Computed values

With DFT-PBEsol, we obtain for a sheet of 1T-TiSe2 (P-3m1) (1 layer) (remark: doubtful: it includes the strain energy of another functional's geometry) an E_form of -1.11 eV/atom.